First-principles data

Mn2RuSn (F-43m), (110) surface, 4.3 Å film by DFT-LDA → average DOS within approximately ±0.2 eV of the Fermi level 1.423 states/eV per atom, spin polarisation of the electronic states near the Fermi level 7.48 %, largest local spin magnetic moment μ_spin 3.290 μ_B
hexagonal RuB (ruthenium monoboride) (P6_3/mmc), (10-10) facet, film thickness 9.8 Å by r2SCAN+SOC → average DOS within approximately ±0.2 eV of the Fermi level 0.359 states/eV per atom
monoclinic Ag2 Ga9 Mg3 (C2/m), (100) facet, film thickness 12.0 Å by HSE12 (remark: doubtful) → average DOS within approximately ±0.2 eV of the Fermi level 0.270 states/eV per atom
tetragonal Au1 Ga2 Sc3 (P4/mmm) by SOGGA (remark: doubtful) → average DOS within approximately ±0.2 eV of the Fermi level 0.795 states/eV per atom
Ta2Ge (Pnma), (100) surface, 13.6 Å film by r2SCAN+SOC → average DOS within approximately ±0.2 eV of the Fermi level 0.471 states/eV per atom
Co1 In2, (101)-oriented film, t ≈ 8 Å, outermost Co atoms replaced with Ni by DFT (PBEsol) (remark: doubtful) → average DOS within approximately ±0.2 eV of the Fermi level 0.727 states/eV per atom
tetragonal Cu2 La3 Zn1 (P4/mmm), (110) facet, film thickness 7.7 Å by HSE06 hybrid DFT → average DOS within approximately ±0.2 eV of the Fermi level 0.752 states/eV per atom
rhombohedral Ag1 Ba2 Cu1 (R3m), (11-20) facet, film thickness 4.6 Å by r2SCAN meta-GGA → average DOS within approximately ±0.2 eV of the Fermi level 0.559 states/eV per atom